Calculations on a surface W atom (bonded to H and 10 W, and to C and Zr of the adsorbate; level with the adsorbate-free surface's top heavy atom) beside reacted Zr(NMe2)4 (split into C8H23N4Zr (on W) and H (on W)) on bare W(110) slab (adsorbate coverage of 0.88 per nm²) with r2SCAN ΔSCF on r2SCAN+rVV10 geometries (remark: its lab check passed, but had no case like this; other products may be lower) yield a core-level W 4f7/2 binding energy (from the Fermi level, calibrated to one measured line) of 31.16 eV, a core-level W 4f7/2 binding-energy shift (relative to the substrate's own line) of -0.23 eV, an initial-state part of the W 4f7/2 shift (relative to the substrate's own line) of -0.13 eV and a final-state (screening) part of the W 4f7/2 shift (relative to the substrate's own line) of -0.10 eV.